* wurtzite ZnO (space group P63mc), vanadium (V, which isn't a vacancy) on Zn's site, charge +2, spin 1/2, about Cs symmetry, nucleus: Zn with 4 O at 1.93 to 2.09 Å, 3.31 Å from the atom with the most spin, mean of 2 alike: HSE06 hybrid DFT (remark: the isotropic part lacks core polarization) a$_{iso}$(⁶⁷Zn) 4.55 MHz, ⁶⁷Zn dipolar hyperfine coupling T (A∥ = a$_{iso}$ + 2T) 0.35 MHz